First-principles data

an O vacancy near the interface of amorphous La2O3 on amorphous SiO2, 4.1 Å into the amorphous La2O3 from interface 1, at a site bonded to 4 La
functional: HSE06 hybrid DFT
remark: one site in one model; the glass itself may hold the carrier; a lower electronic state wasn't relaxed; not converged with the cell's size; this method missed its lab check
vertical charge transition level above the VBM of amorphous La$_2$O$_3$ (charge +1 → 0): 4.79 eV
reorganisation energy released in charge state 0 after vertical charge transition from +1: 0.71 eV
vertical charge transition level above the VBM of amorphous La$_2$O$_3$ (charge 0 → +1): 3.35 eV
reorganisation energy released in charge state +1 after vertical charge transition from 0: 0.74 eV
configuration coordinate displacement ΔQ for the +1/0 transition: 4.5 amu^½ Å

gas-phase reaction TiCl$_4$(PH$_3$)⁻ (weakly bound complex) → TiCl$_3$(PH$_3$)⁻ + Cl
functional: ωB97M-V//ωB97X-D3(BJ)
remark: not checked against measurements; unsure, as CCSD(T) disagrees
D(0 K): 4.15 eV

Al(Me-amd)I adsorbed on Al-terminated Ni2Al3(10-11), Me-amd: N,N'-dimethylacetamidinate
functional: rev-vdW-DF2
remark: this method missed its lab check
formation energy relative to Al(s), CH$_4$(g), NH$_3$(g), HI(g) and H$_2$(g): -0.04 eV

amorphous Ga$_2$O$_3$, Ga atom (bonded to 4 O; to 5 O without the defect; 2.50 Å from the defect) at interstitial H (charge -1; as a hydroxyl; nearest metals Ga at 2.3 Å, Ga at 2.3 Å, Ga at 2.4 Å, Ga at 2.5 Å and Ga at 2.9 Å)
functional: LAK on r2SCAN geometries
remark: such values missed their lab check; a learned potential made the glass; metals trap two of the electrons; includes a lasting rearrangement of the glass
⁷¹Ga C_Q: 16.6 MHz

bare Mo(110) surface, Cl atom (bonded to W, and to 3 Mo of the surface; one of 2 alike) of intact adsorbed WCl5, coverage 0.89 per nm²
functional: r2SCAN ΔSCF on r2SCAN+rVV10 geometries
remark: not checked against measurements; at best metastable, as a reacted form is lower
ΔBE(Cl 2p3/2) vs. Cl bonded to H in HCl(g) (adsorbate-free surface work function Φ added): -3.27 eV
Cl 2p3/2 BE shift, initial-state part (adsorbate-free surface WF added, reference: Cl bonded to H in gas-phase HCl): 1.12 eV
Cl 2p3/2 BE shift due to final-state effects, referenced to Cl bound to H in HCl vapor (WF of the adsorbate-free surface added to the BE): -4.39 eV

low-density non-crystalline InGaZnO$_4$ (mass density 4.75 g/cm³), O atom (bonded to 1 In, 1 Ga and 1 Zn; 3.16 Å from the defect) at an O vacancy (charge 0; the missing O was bonded to 2 In and 1 Ga; nearest metals In at 1.5 Å, Ga at 1.7 Å, Zn at 2.5 Å, In at 2.7 Å and Ga at 3.0 Å)
functional: r2SCAN meta-GGA
remark: such values missed their lab check; a learned potential made the glass; includes a lasting rearrangement of the glass
¹⁷O quadrupole coupling C_Q (eQV_zz/h): 3.39 MHz
asymmetry η$_Q$ of the quadrupole coupling tensor: 0.75

oxidation of the Ge–Si bond in the SiGe cluster model GeH$_2$F-SiH$_3$ by HO$_2$⁻ in water, 3 further explicit waters, etchant at 1 mol/L, multistep oxidation
functional: r2SCAN-D4/SMD//B3LYP-D4
remark: this method missed its lab check; counts from a minimum that may not be reached; ωB97M-V's barriers for Ge and SiGe are far above those from measured etch rates
Gibbs energy of activation at 25 °C taken as the largest increase from the reactants or any preceding minimum on or off the reaction path: 39.9 kJ mol⁻¹
log10 of the per-bond transition state theory rate in s⁻¹ at 25 °C in 1 M etchant: 5.8

isolated Sn adatom on the 4H SiC(0001) surface in which each top Si atom carries a single H
functional: transition-state theory on rev-vdW-DF2 with r2SCAN+rVV10's prefactor
remark: the same calculation in r2SCAN+rVV10 missed its lab check on barriers; only a scale, as the barrier is under 3 kT
per-path rate constant for hopping in the lowest-barrier direction at 250 °C: 4e+10 s⁻¹
per-path rate constant for hopping in the lowest-barrier direction at 400 °C: 7.2e+10 s⁻¹

wurtzite aluminium nitride, C incorporated on the N sublattice complexed with Zn incorporated on the Al sublattice, charge -1, spin 1/2, about C3v symmetry, nucleus: Al with 4 N at 1.86 to 1.90 Å, 4.89 Å from the atom with the most spin, mean of 3 alike
functional: DD-PBE0 on HSE06 geometries
²⁷Al quadrupolar coupling constant: -1.75 MHz
Voronoi spin population of the atom: 0.004 electrons

gaseous C2H2, name: acetylene
functional: binary-encounter-Bethe (BEB) theory on G0W0 levels//ωB97X-D3(BJ)
remark: not checked against measurements
E(σ$_{max}$) for electron-impact ionization: 72 eV

cubic trimolybdenum silicide in Pm$\bar{3}$n, chlorine atoms randomly occupying molybdenum lattice sites, 6.2 per 100 lattice sites, or 8% of the Mo sites
functional: DFT (PBEsol)
remark: many defects may have changed form on relaxing
typical nearest-neighbor distance d(Cl–Cl): 3.27 angstrom
typical d$_{NN}$(Cl→Si): 2.52 angstrom
typical d$_{NN}$(Cl→Mo): 2.40 angstrom
typical nearest-neighbor distance d(Si–Si): 4.01 angstrom
typical d$_{NN}$(Si→Mo): 2.62 angstrom
typical nearest-neighbor distance d(Mo–Mo): 2.44 angstrom

pristine monoclinic HfO$_2$($\bar{1}$11), surface O atom (bonded to 2 Hf, and to Ge of the adsorbate; 0.1 Å above the adsorbate-free surface's top heavy atom) beside reacted GeCl4 (split into Cl3Ge (on Hf and O) and Cl (on Hf)), coverage 0.76 per nm²
functional: r2SCAN on r2SCAN+rVV10 geometries
remark: other products may be lower
Bader charge on O in the ground state: -1.27 e
Bader charge of O with the core hole (hole charge included): -0.78 e

hydroxylated α-cristobalite SiO$_2$(101) (single silanols, 4.9 OH/nm²), loss peak (mostly the O-H stretch of OH bonded to Ge) in the infrared difference spectrum (after less before, reacting groups only, field normal to the surface, 20 cm-1 line width) of the step Ge-O-H* + Hf(NMe2)4 → Ge-O-Hf(NMe2)3* + HNMe2 (earlier: GeCl4 binds at O-H and loses Cl as HCl, then H2O replaces the grafted group's Cl with OH, releasing HCl (three times)), 1.6 nm² cell
functional: r2SCAN+rVV10
remark: not checked against measurements; the product may have lower forms
lost infrared intensity, normalised to one cell and quoted for a single line of matching height: 62 km/mol

clean NiAl(110) surface, ordered monolayer of the sulfonic acid C6H6O3S (R-SO3H → RSO3* + ½ H2, R = phenyl), 3.46 molecules per nm², 2 per cell
functional: BEEF-vdW on rev-vdW-DF2 geometries
remark: this kind of calculation missed its lab check; such changes were mostly too negative
work function shift relative to the uncoated surface: -1.20 eV

germanium-I, C-vacancy complex, at the measured lattice, charge -3, spin 1/2, about Cs symmetry, nucleus: Ge with 1 C at 1.99 Å and 3 Ge at 2.49 to 2.51 Å, 1.99 Å from the atom with the most spin, mean of 3 alike
functional: DD-PBE0 on HSE06 geometries
remark: the isotropic part lacks core polarization
isotropic ⁷³Ge hyperfine constant: 7.28 MHz
anisotropic ⁷³Ge hyperfine coupling constant b (A∥ = a + 2b): -0.22 MHz

α-aluminum(III) oxide, Hf incorporated on the Al sublattice complexed with a vacant O site, charge -1, spin 1, about C1 symmetry, nucleus: O with 4 Al at 1.86 to 1.98 Å, 3.23 Å from the atom with the most spin
functional: HSE06 hybrid DFT
remark: the ground state is unsure
l = 1 component of the spin population in the atom's PAW sphere: 0.023 electrons

a-Y$_2$Si$_2$O$_7$, one N2 molecule, at one cell's bottleneck, in a ring of 2 Y, 3 Si and 5 O atoms, centred 1.74 Å from the nearest atom of the undisturbed glass, closest contact N to O 2.35 Å, at the transition state
functional: r2SCAN+rVV10
remark: a learned potential made the glass; bonds of the glass change; a lower path may be missing
net molecular charge (Bader): -0.12 e
molecular bond length: 1.117 angstrom
max. glass-atom displacement: 1.25 angstrom
ΔE$_{strain}$ of the amorphous host: 2.17 eV

Rh(hfac)(CO)$_2$* → Rh(hfac)(CO)* + CO* on Rh(211) + 5.6 Al/nm², 1.78 nm² cell, hfac: hexafluoroacetylacetonate
functional: r2SCAN+rVV10//rev-vdW-DF2
remark: the same calculation in rev-vdW-DF2 missed its lab check on clean surfaces' barriers; the slab's lower magnetic state isn't used
apparent activation energy relative to the gas-phase reactant: -5.92 eV

single vanadium atom on the (100) face of gold
functional: transition-state theory on r2SCAN+rVV10
remark: this method missed its lab check on barriers; the prefactor is assumed, and may be tenfold off
per-path rate constant for adatom exchange with a surface atom at 25 °C: 8.2e+08 s⁻¹
per-path rate constant for adatom exchange with a surface atom at 100 °C: 4.8e+09 s⁻¹
per-path rate constant for adatom exchange with a surface atom at 250 °C: 3.6e+10 s⁻¹
per-path rate constant for adatom exchange with a surface atom at 400 °C: 1.1e+11 s⁻¹

solid Gd(C13H32N3Si2)2(C6H16NSi) (C13H32N3Si2 has SMILES CC(C)N=C([N-]C(C)C)N([Si](C)(C)C)[Si](C)(C)C, C6H16NSi has SMILES CC(C)[N-][Si](C)(C)C), molecular crystal, space group P21/c, 4 formula units per primitive cell, hypothetical packing copied from the Ce analogue
functional: r2SCAN-D4//rev-vdW-DF2
remark: the same calculation in rev-vdW-DF2 missed its lab check on differences between like compounds
sublimation energy excluding zero-point and thermal contributions: 153.7 kJ mol⁻¹
sublimation enthalpy at 298 K, estimated as the static lattice energy magnitude minus 2RT: 148.8 kJ mol⁻¹
dispersion component (D4) of the static energy of sublimation: 124.5 kJ mol⁻¹

monoclinic ZrO2 in P21/c, C on O's site next to Ti on Zr's site, charge +1, spin 1/2, on the O site with 3 Zr at a mean 2.09 Å, about C1 symmetry, nucleus: Zr with 6 O at 2.04 to 2.28 Å and 1 C at 2.39 Å, 2.39 Å from the atom with the most spin
functional: PBEsol on HSE06 geometries
remark: hardly checked against measurements for such a metal; this charge is never the stable one; the isotropic part is numerically unsure by about 3 MHz; the isotropic part lacks core polarization
isotropic hyperfine parameter a for zirconium-91: -9.59 MHz

β-Si3N4(0001) with 6.0 NH2 and 6.0 NH per nm², band of the Si-N stretch of NH2 bonded to Hf and Si (4 modes per cell) at the reacting site before the step N-H* + N-HfCl3* → (N)2HfCl2* + HCl (earlier: HfCl4 binds at N-H and loses Cl as HCl), 1.5 nm² cell
functional: r2SCAN+rVV10
remark: such values missed their lab check in r2SCAN+rVV10
intensity-weighted band centre (harmonic): 801 cm⁻¹
harmonic freq. (deuterated, H → D): 785 cm⁻¹

vacant O site near the interface of (001)-oriented monoclinic HfO$_2$ on amorphous SiO$_2$, 0.5 Å into the monoclinic HfO2 from interface 2, total charge +2, reaction: H in the O vacancy + H on a nearby anion → the vacancy + H2
functional: HISS + transition-state theory with a kT/h prefactor
remark: one path at one site in one model; an end point may not be fully relaxed; more than one step, with one saddle converged; not checked against measurements
decadic logarithm of the ZPVE-corrected rate constant of the reverse reaction in s⁻¹ at 125 °C: 1.8
decadic logarithm of the ZPVE-corrected rate constant of the reverse reaction in s⁻¹ at 400 °C: 6.6

elemental silicon-I, substitutional Au dopant complexed with the Si self-interstitial, in its lowest form at each charge
functional: DD-r2SCAN
ΔV$_{rel}$ (q = -1, E$_F$ = E$_V$): 14.2 Å3
relaxation volume for q = -1, E$_F$ at the CBM: 16.9 Å3
linear strain dependence of the formation energy under in-plane biaxial tension on (001), defect charge -1, Fermi level pinned at the valence band edge: -111 meV/%
dE_f/dε for uniaxial stress ∥ [110] (ε > 0 in tension, q = -1, E$_F$ = E$_{VBM}$, min. over orientations): -89 meV/%
max ∂E$_{form}$/∂ε for [110] uniaxial stress, tension positive, maximum taken over orientations, charge state q = -1, ε$_F$ = VBM: -14 meV/%

aqueous cleavage of the Si-Si bond of SiH2(NH2)-SiH3 (a cluster model of silicon-rich nitride) by F⁻, 3 further explicit waters, etchant at 1 mol/L, associative path
functional: DLPNO-CCSD(T)/CBS//B3LYP-D4 plus ωB97M-V/SMD solvation
remark: this method missed its lab check; the change with temperature is unreliable
log10 of the per-bond transition state theory rate in s⁻¹ at 80 °C in 1 M etchant: -0.4

amorphous indium gallium zinc oxide with an atomic ratio of In:Ga:Zn = 1:1:2, O atom (bonded to 2 In, 1 Ga and 1 Zn; 3.91 Å from the defect) at an O vacancy with one H 2.4 Å away (charge -1; as H on metal; the missing O was bonded to 1 In, 1 Ga and 2 Zn; the metals nearest to the vacant site are Zn at 1.5 Å, Zn at 1.6 Å, In at 2.0 Å, Ga at 3.0 Å and Ga at 3.6 Å)
functional: r2SCAN meta-GGA
remark: not checked against measurements; a learned potential made the glass; it may ionize in a larger cell; metals trap two of the electrons, and in HSE06 such forms are almost never as stable as charge +1; includes a lasting rearrangement of the glass; without the cell's charged background, about 0.2 eV higher per unit of positive charge; with the core hole its sign may differ
initial-state O 1s binding energy relative to the average for oxygen in the defect-free film: 0.19 eV
initial-state ΔBE(O 1s) vs. the same atom without the defect: -0.01 eV

a-GaZnO (Ga:Zn = 1:2), Zn atom (bonded to 4 O; 2.86 Å from the defect) at interstitial H (charge +1; as a hydroxyl; nearest metals Ga at 2.2 Å, Ga at 2.4 Å, Zn at 2.5 Å, Zn at 2.7 Å and Zn at 2.9 Å)
functional: r2SCAN meta-GGA
remark: not checked against measurements; a learned potential made the glass; without the cell's charged background, about 0.2 eV higher per unit of positive charge; with the core hole its sign may differ
initial-state Zn 1s binding energy relative to the average for zinc in the defect-free film: -0.08 eV
initial-state ΔBE(Zn 1s) vs. the same atom without the defect: 0.25 eV

amorphous indium gallium zinc oxide with an atomic ratio of In:Ga:Zn = 3:1:1, Zn atom (bonded to 4 O; to 5 O without the defect; 3.49 Å from the defect) at interstitial H (charge +1; as a hydroxyl; nearest metals In at 2.4 Å, Zn at 2.5 Å, Zn at 2.6 Å, In at 2.6 Å and In at 2.6 Å)
functional: r2SCAN meta-GGA
remark: such values missed their lab check; a learned potential made the glass
⁶⁷Zn quadrupole coupling constant (C_Q): 18.1 MHz
asymmetry η$_Q$ of the quadrupole coupling tensor: 0.60

additional palladium atom in the amorphous Cu$_{50}$Zr$_{50}$ matrix, relaxed from the largest voids, mean over sites
functional: PBEsol on r2SCAN geometries
remark: not checked against measurements; a learned potential made the glass
solution energy relative to bulk Pd: -0.73 eV

Si$_{0.5}$Ge$_{0.5}$(100) (2×1), H-capped on every dimer atom, with 6.5 nm⁻² of extra O added, recoil ejection of SiO from the surface, kick along the outward normal to the group SiO as a whole with ligands that it shared with its neighbours, which has 2 Si-Si, 1 Si-Ge and 1 O-Si bonds to the surface and whose Si lies 3.56 Å below the highest atom, 1.22 nm² cell at 0 K, one trajectory after a recoil of 11.18 eV
functional: r2SCAN molecular dynamics
potential energy change ΔV at 7.82 fs along the trajectory: 1.53 eV
potential energy change ΔV at 16.11 fs along the trajectory: 3.71 eV
potential energy change ΔV at 26.53 fs along the trajectory: 5.62 eV
potential energy change ΔV at 40.03 fs along the trajectory: 6.53 eV
potential energy change ΔV at 55.03 fs along the trajectory: 7.22 eV
potential energy change ΔV at 71.53 fs along the trajectory: 7.18 eV

trigonal ditantalum carbide in P$\bar{3}$m1, Hf incorporated on the Ta sublattice
functional: r2SCAN meta-GGA
local magnetic moment on Hf: 0 μB
relaxation volume: 2.8 Å3
minimum Hf-C distance: 2.25 angstrom

adsorbed SiH$_3$N(CH$_3$)$_2$ on Si-terminated NbSi$_2$(10$\bar{1}$2) carrying 9.1 pre-adsorbed Cl per nm², 1.53 nm² cell
functional: rev-vdW-DF2
remark: the surface itself rearranges; an adsorbed state may be short-lived; the layer has a lower arrangement that the search missed; the search may have missed a lower arrangement of the layer; may include a further rebuilding of the surface
intramolecular C–N bond length of the adsorbed species: 1.45 angstrom
intramolecular N–Si bond length of the adsorbed species: 1.72 angstrom
longest Si-H bond length in the adsorbate: 1.51 angstrom